Simulation summary

When CaIn2Si2 [P4mm] is calculated with PBE+D4, the electronic DOS in a window of about ±0.2 eV centered on the Fermi energy is 0.170 states/eV per atom.
When Al1 Au2 Cu1 [P6̄m2] (pressurized to 4 GPa) is calculated with SCAN (remark: doubtful), the electronic DOS in a window of about ±0.2 eV centered on the Fermi energy is 0.216 states/eV per atom.
We ran LDA (VWN) on PtMoTe4 [P-3m1] (remark: doubtful) and found that its electronic DOS in a window of about ±0.2 eV centered on the Fermi energy is 0.526 states/eV per atom.
We ran r²SCAN+rVV10 on Ir2 Ru1 W1 [Pmm2] (-1% [001] uniaxial strain) and found that its electronic DOS in a window of about ±0.2 eV centered on the Fermi energy is 0.555 states/eV per atom and its average Fermi velocity is 5.232 10⁵ m/s.
When Nb1 O6 Pb2 Ti1 [P4/mmm] (+3% axial strain along [110] at fixed cross-section) is calculated with PBE, the electronic DOS in a window of about ±0.2 eV centered on the Fermi energy is 0.267 states/eV per atom, the largest on-site spin moment is 0.016 μ_B, the E_strained − E_unstrained is 8.621 meV atom⁻¹ and the longitudinal stress in uniaxial tension (+) or compression (−) is 7.255 GPa.
We ran PBE on MnCuTe2 [P-3m1] (+4.5% shear strain between [11-20] and [0001]) and found that its electronic DOS in a window of about ±0.2 eV centered on the Fermi energy is 0.461 states/eV per atom, its average Fermi velocity is 4.896 10⁵ m/s, its spin polarization near the Fermi level is 28.59 %, its largest on-site spin moment is 3.842 μ_B, its E_strained − E_unstrained is 2.132 meV atom⁻¹ and its shear component of the stress tensor is 0.678 GPa.
We ran r²SCAN+SOC on Cr1 Mo3 N4 [P6̄m2] and found that its electronic DOS in a window of about ±0.2 eV centered on the Fermi energy is 0.502 states/eV per atom.
When LiBi [P4/mmm] (+2.4% uniaxial strain along [100]) is calculated with LDA, the electronic DOS in a window of about ±0.2 eV centered on the Fermi energy is 0.315 states/eV per atom and the average Fermi velocity is 13.38 10⁵ m/s.